Sr substituting for Ba in BaNb4O6 (space group P4/mmm) (1 in 4) was studied in r²SCAN+SOC (remark: doubtful: it includes the strain energy of another functional's geometry), where its ΔE_sub equals 0.3 eV.